We ran rev-vdW-DF2//r2SCAN+rVV10 on the reaction SiHCl3(g) → SiCl3* + H* (dissociative adsorption) at two neighbouring atoms of a step's edge (bare Si and bare Si) on otherwise H-covered 4H-SiC(000-1) with bilayer steps (2.62 nm² cell) (remark: r2SCAN+rVV10 missed its lab check on barriers; a barrierless path may exist; a spin crossing wasn't calculated; a structure isn't fully relaxed; its electronic state is in doubt) and found that its activation barrier relative to the adsorbed state is -0.01 eV, its transition-state energy relative to the separated reactants is -0.45 eV, its reverse activation energy is 2.64 eV and its overall kinetic barrier (largest cumulative energy climb between any state and a later one) is 0.00 eV.

When the reaction [CH3O3S]* + Ru(tmm)(CO)3 → [CH3O3S]Ru(tmm)(CO)2* + CO (Ru(tmm)(CO)3 = tricarbonyl(trimethylenemethane)ruthenium) at a full inhibitor layer of methanesulfonic acid (bound by MeSO3H + OH* → CH3SO3* + H2O; 0.7 per nm²) on methylated amorphous SiO2 with 2.8 Si-CH3/nm² and 1.4 OH/nm² (model of SiOCH) (10 Pa gas pressure, 1.45 nm² cell) is calculated with transition-state theory on HSE06-D3(BJ)//r2SCAN+rVV10 (remark: not checked against measurements; an unconfirmed saddle; one patch of a glass that a learned potential made; the slab may have a lower form; with estimated vibrations), the log₁₀ of the net reaction rate per surface site (s⁻¹) at 150 °C, side reactions ignored is -17.9, the log₁₀ of the net reaction rate per surface site (s⁻¹) at 250 °C, side reactions ignored is -14.6 and the log₁₀ of the net reaction rate per surface site (s⁻¹) at 350 °C, side reactions ignored is -12.3.

We ran B3LYP-D4/C-PCM on the first transition state in the aqueous cleavage of the Sb-O bond of Sb(OH)2-OSb(OH)2 (a cluster model of the native oxide of a III-V compound of Sb) by OH⁻ (3 further explicit waters, etchant at 1 mol/L, associative path; at this point: Sb-O forms and H transfer) and found that its r(Sb–O_leaving) is 2.007 Å, its magnitude of the imaginary wavenumber is 944 cm-1, its Sb···O distance for the bond being formed is 2.534 Å and its angle θ between the incipient bond and the bond to the leaving group (LG) is 83 degrees.

When an O atom (of a hydroxyl; neighbours Ga at 1.96 Å (which has 4 O), In at 2.28 Å (5 O), In at 2.35 Å (5 O); H at 0.972 Å; 0.97 Å from the defect) at interstitial H (charge +1; as a hydroxyl; nearest metals Ga at 2.4 Å, In at 2.7 Å, In at 2.7 Å, Ga at 2.9 Å and Ga at 3.1 Å) in amorphous indium gallium zinc oxide with an atomic ratio of In:Ga:Zn = 4:1:1 is calculated with r2SCAN with half a core hole (remark: such values missed their lab check; a learned potential made the glass), the E_onset(with defect) − E_onset(without defect) for the same atom's O K-edge absorption is 2.44 eV and the O K-edge absorption centroid shift relative to the same atom without the defect is 1.23 eV.

We ran r2SCAN ΔSCF on r2SCAN+rVV10 geometries on an O atom (bonded to C, and to Al of the surface) of intact adsorbed EtCOOH on bare α-Al2O3(0001) (coverage 0.73 per nm²) (remark: at best metastable, as a reacted form is lower; less sure, as electrons probably drifted into a level that the hole pulls down) and found that its O 1s binding energy (referenced to the vacuum level of the adsorbate-free surface, calibrated to one measured line) is 539.41 eV, its E_B(O 1s) − E_B(substrate O 1s) is 4.07 eV and its O 1s XPS shift due to final-state effects, measured from the substrate's own peak is 0.80 eV.

When Zn on Si's site next to interstitial H in diamond cubic Si (space group Fd-3m) (charge 0, spin 1/2, about C1 symmetry, nucleus: Si with 4 Si at 2.36 to 2.37 Å, 6.01 Å from the atom with the most spin) is calculated with PBEsol on HSE06 geometries (remark: probably depends on the cell's size; the isotropic part lacks core polarization), the ²⁹Si isotropic hyperfine coupling constant is -3.77 MHz and the A_dip(²⁹Si) (A∥ = A_iso + 2A_dip) is -3.55 MHz.

We ran rev-vdW-DF2 on the elementary step CH3NHCH* + * → CH3NHC* + H* on Ir(111) (remark: this method missed its lab check) and found that its barrier height from the adsorbed reactant to the transition state is 0.78 eV.

When the gas-phase reaction Al(N(CH3)2)2(MeCp) → Al(N(CH3)2)(MeCp) + N(CH3)2 is calculated with a collision-limit estimate on ωB97M(2)//PBE0-D3(BJ) with Lindemann falloff (remark: not checked against measurements), the log10 of the upper-bound first-order rate constant (s⁻¹) at 300 °C under 100 Pa of N2 is -12.3.

When an O vacancy near the interface of a-Al2O3 on In2O3(001) in the bixbyite (Ia-3) structure (5.1 Å into the amorphous Al2O3 from interface 2, total charge +1, reaction: H in the O vacancy → the vacancy + H on a nearby anion) is calculated with HSE06 (remark: one path at one site in one model; not checked against measurements), the forward energy barrier is 2.47 eV.

When inward hopping of H atoms at the stepped (321) facet of Mo (1.8 H atoms/nm², from the lowest-energy site within 2.15 Å below the surface to the lowest-energy site at a depth of 2.15–4.3 Å) is calculated with rev-vdW-DF2, the overall activation energy (no ZPE) is 0.23 eV, the zero-point vibrational energy (ZPVE) correction to the barrier height is -0.04 eV and the pre-exponential factor at 300 °C is 1.1e+13 s⁻¹.

When 1T-SnSe2 (monolayer, free-standing), defect: F adatom is calculated with r2SCAN+rVV10 (remark: the same atoms are lower as another defect; such values missed their lab check), the charge-state transition level (2+/+) referenced to the VBM is -0.32 eV, the charge-state transition level (2+/+) under the CBM is 1.42 eV, the (+2/+1) transition level referenced to vacuum is -6.65 eV, the charge-state transition level (+/0) referenced to the VBM is 0.39 eV, the charge-state transition level (+/0) under the CBM is 0.72 eV and the (+1/0) transition level referenced to vacuum is -5.95 eV.

When the gas-phase DEA reaction ZrCl3 + e⁻ → ZrCl2⁻ + Cl is calculated with CCSD(T)//ωB97X-D3(BJ) (remark: not checked against measurements), the minimum energy thermochemically required for the reaction at 0 K is 3.70 eV.

We ran r2SCAN+rVV10 on one Cr atom on a free-standing octahedral (1T) PtS2 monolayer missing one S atom from its upper face (adsorption from the upper side, relaxed) and found that its net Bader charge of Cr is 0.98 e, its Hirshfeld moment on Cr is 3.94 Bohr magnetons, its total magnetization is 4 Bohr magnetons and its minimum Cr–Pt distance is 2.50 Å.

We ran r2SCAN on carbon (C) (space group #227) (held under 4 GPa hydrostatic compression) and found that its a-axis length is 3.548 Å. Experimentally, C (diamond, Fd-3m) at ambient pressure has a = 3.56 Å.

We ran r2SCAN on the 12 O atoms (those within 4 Å of the defect) at an O vacancy (charge +2; the missing O was bonded to 2 In and 1 Ga; nearest metals In at 2.3 Å, In at 2.3 Å, Ga at 2.4 Å, Zn at 2.6 Å and Zn at 3.4 Å) in amorphous indium gallium zinc oxide with an atomic ratio of In:Ga:Zn = 4:2:3 (remark: not checked against measurements; a learned potential made the glass; without the cell's charged background, about 0.2 eV higher per unit of positive charge) and found that its average defect-induced change in the initial-state O 1s binding energy of the same atoms is 0.21 eV.

We ran r2SCAN+rVV10//rev-vdW-DF2 on the reaction SiBrI* → SiI* + Br* on Si-terminated NbSi2(10-12) (remark: the same calculation in rev-vdW-DF2 missed its lab check) and found that its barrier height from the adsorbed reactant to the transition state is 0.18 eV.

When free-standing hexagonal BN monolayer with one B atom replaced by Al is calculated with r2SCAN+rVV10+SOC (remark: the conduction band edge is a weakly bound state; such values missed their lab check), the charge-state transition level (0/-) under the CBM is 1.15 eV.

When Ti substitution for Si at the (101) TB of C54 TiSi2 (one antisite atom per 0.80 nm², with a the shortest axis and c the longest) is calculated with RPBE (remark: not checked against measurements), the antisite-induced change in the ideal work of separation, per antisite atom, in the Rice-Wang model (negative if cohesion is weakened), antisite atom at the lowest-energy site on either fracture surface is -0.74 eV.

When Ca-substituted perovskite SrTiO3 (1 Ca on Sr sites per 8 formula units) (P-4m2, relaxed at zero stress, pseudocubic axes a ≤ b ≤ c, monodomain, mechanically clamped response at 0 K) is calculated with LDA (remark: the same calculation in r2SCAN+rVV10 missed its lab check; functionals disagree on whether it's polar; omits the quantum motion that keeps real SrTiO3 non-polar), the smallest eigenvalue of the static dielectric tensor is 345, the intermediate principal component of the diagonalized static dielectric tensor is 1000 and the highest principal value of the static permittivity tensor is 1000.

When the aqueous cleavage of the Ge-H bond of GeH(GeH3)2-H (a cluster model of germanium) by F⁻ with NH4⁺ (adduct-free direct pathway, 1 M etchant as a preformed complex, 3 added explicit waters) is calculated with r2SCAN-D4/SMD//B3LYP-D4 (remark: this method missed its lab check), the complexation free energy at 25 °C (reactant complex minus separated reactants) is 27.1 kJ/mol, the ΔG_TS relative to the free reactants at 25 °C (Ge–F formed, Ge–H broken, H transferred) is 135.8 kJ/mol and the ΔG(separated reactants → product complex) at 25 °C is 43.9 kJ/mol.

When an O atom (of a hydroxyl; neighbours In at 2.12 Å (which has 6 O), In at 2.14 Å (6 O); H at 0.980 Å; 0.98 Å from the defect) at interstitial H (charge +1; as a hydroxyl; nearest metals Ga at 2.5 Å, Ga at 2.5 Å, In at 2.7 Å, In at 2.7 Å and In at 3.0 Å) in non-crystalline InGaZnO4 formed by cooling at 3 kelvin per picosecond is calculated with r2SCAN with half a core hole (remark: such values missed their lab check; a learned potential made the glass), the E_onset(with defect) − E_onset(without defect) for the same atom's O K-edge absorption is 2.44 eV and the O K-edge absorption centroid shift relative to the same atom without the defect is 1.90 eV.

We ran optB88-vdW//rev-vdW-DF2 on the elementary step SiF(CH3)3* + * → Si(CH3)3* + F* on Ru(0001) (remark: not checked against measurements) and found that its reaction energy at infinite separation of the adsorbed species is 0.48 eV.

We ran PBEsol on r2SCAN geometries on an extra Ti atom in amorphous WN (relaxed from the largest voids, mean over sites) (remark: not checked against measurements; a learned potential made the glass) and found that its incorporation energy with respect to bulk Ti is -2.62 eV.

We ran r2SCAN on tetragonal (P42/nmc) Hf0.5Zr0.5O2 with Be on 3.12% of the cation sites and compensating vacancies on 1.56% of the O sites (clamped to the polar phase's (111) plane at -2% biaxial strain, in its own lowest orientation, one quasi-random Zr16Hf15BeO63 cell) (remark: not checked against measurements; the tetragonal cell is distorted, and is tetragonal only on average) and found that its mean high-frequency relative permittivity is 4.76.

We ran DLPNO-CCSD(T)/CBS//B3LYP-D4 plus ωB97M-V/SMD solvation on the F⁻-assisted hydrolysis of the Si–Si bond in the silicon cluster model Si(SiH3)F2-SiH3 in aqueous solution (associative pathway, 3 additional explicit waters, etchant concentration 1 mol/L) (remark: this method missed its lab check; the change with temperature is unreliable) and found that its log10(k_Eyring/s⁻¹) per bond at 80 °C with 1 mol/L etchant is 1.1.

When the gas-phase ion-pair formation e⁻ + MoFCl5 → MoCl5⁺ + F⁻ + e⁻ is calculated with ωB97M-V//ωB97X-D3(BJ) (remark: not checked against measurements), the minimum energy thermochemically required for the reaction at 0 K is 8.64 eV.

When tetragonal (P42/nmc) HfO2 with Al on 6.25% of the cation sites, Si on 3.12% of the cation sites and compensating vacancies on 1.56% of the O sites (stress-free, one quasi-random Hf29Al2SiO63 cell) is calculated with HSE06 on r2SCAN+rVV10 geometries (remark: not checked against measurements; the tetragonal cell is distorted, and is tetragonal only on average), the theoretical band gap (counting any defect levels) is 6.01 eV.

We ran ωB97M-V/SMD//B3LYP-D4 on the intermediate in the aqueous cleavage of the In-O bond of In(OH)2(H2O)-OSn(OH)3 (a cluster model of an oxide of In, Ga, Zn or Sn, such as IGZO or ITO) by HF with H3O⁺ (3 further explicit waters, etchant at 1 mol/L, its parts already together, a path on which the metal first binds the new group; at this point: with the bond whole and a new group other than water on the metal) and found that its Wiberg bond index of the In–O bond to the leaving group is 0.38, its IAO net charge q(In) of the central atom is 1.66 e, its IAO atomic charge on the departing O atom is -0.87 e and its In-F Wiberg bond order (new bond) is 0.47.

When the reaction SiCl2CH2CHCH2* → CH2CHCH2* + SiCl2* on Ni-terminated δ-Ni2Si(100) (axes b < a < c) is calculated with r2SCAN+rVV10//rev-vdW-DF2 (remark: not checked against measurements), the reaction energy at infinite separation of the adsorbed species is 0.30 eV.

When one Ar atom in amorphous ZrO2 network is calculated with transition-state theory on rev-vdW-DF2 on r2SCAN+rVV10 geometries (remark: not checked against measurements; a learned potential made the glass; uncertain by an order of magnitude or more; a real film may be far more permeable; in some cells a lower path may be missing, or what the saddle joins is unconfirmed, or the barrier is only a lower bound for its path), the log10 of the permeation coefficient in mol/(m·s·Pa) (low-pressure limit, 25 °C, median of 5 cells) is -103.2, the log10 of the permeation coefficient in mol/(m·s·Pa) (low-pressure limit, 200 °C, median of 5 cells) is -70.4 and the log10 of the permeation coefficient in mol/(m·s·Pa) (low-pressure limit, 400 °C, median of 5 cells) is -53.8.

We ran harmonic transition-state theory on r2SCAN+rVV10//rev-vdW-DF2 on CH3CH(CH2)NC(CH3)NC(CH2)CH2* → CH3C(N)NC(CH2)CH2* + CH3CHCH2* on Cu(111) (remark: the same calculation in rev-vdW-DF2 missed its lab check on barriers) and found that its log10(k_f/s⁻¹) at 200 °C is 0.5, its log10(k_f/s⁻¹) at 300 °C is 2.9, its log10(k_f/s⁻¹) at 400 °C is 4.5 and its log10 of the backward rate constant in site⁻¹ s⁻¹ at 300 °C and unit coverages is 4.9.

When Sb-site S at the (111) ISF in aluminum antimonide (AlSb) (space group #216) (net charge +1 e) is calculated with PBEsol on rescaled r2SCAN geometries (VASP) (remark: not checked against measurements; uncertain by about 0.005 eV from the potential step across the fault), the dopant segregation energy at the site closest to the fault plane, taken from the side of the polar fault with the lower dopant energy, negative values meaning segregation is favored is 0.002 eV.